compound & case & method & work function (1.0 per nm²) [eV] & mean Bader charge per adsorbate (1.0 per nm²) [e] & work function (3.9 per nm²) [eV] & mean Bader charge per adsorbate (3.9 per nm²) [e] & work function (7.9 per nm²) [eV] & mean Bader charge per adsorbate (7.9 per nm²) [e] \\
\hline
NH$_{2}$-covered Ru(0001) & 1.02 nm² surface supercell & rev-vdW-DF2 & 4.85 & -0.33 & 3.73 & -0.35 & 2.92 & -0.41 \\